Computed values

BeZn3S4 (I-42m), (100) surface, 7.8 Å film | r2SCAN+rVV10 | ionization potential: 6.6 eV
Ga2SiS(110) surface (No. 122), 11.7 Å thick | HSE06 | ionization potential: 5.5 eV
HgZnSe2, (100)-oriented film, t_film ≈ 11 Å, surface ∥ parent {10-10}_hex, Te replacing the outermost Se | HSEsol | ionization potential: 5.3 eV
K3Na2I5(010) surface (No. 71), 3.4 Å thick | HSE06 | ionization potential: 6.3 eV